First-principles data

Calculations on Ag₂ScAlSe₄ (Pmn2₁) with r2SCAN+rVV10 yield a shear modulus of 9.7 GPa, a Young's modulus of 27.1 GPa, a Poisson ratio of 0.40, a density of 4.90 g/cm³, a hydrostatic bulk modulus of 47.2 GPa and a universal anisotropy index of 0.44.